Simulation summary

At the DFT (PBE) level, Ga replacing Al (site 1 of 4) in Al8TiTa in P2/m (site fraction 1/32) shows a density of states within about 0.4 eV of the Fermi level of 0.534 states/eV per atom.
At the DFT-LDA level, the (010) surface of InScAl2O6 in P21/c (5.1 Å film) shows an ionization potential of 6.6 eV.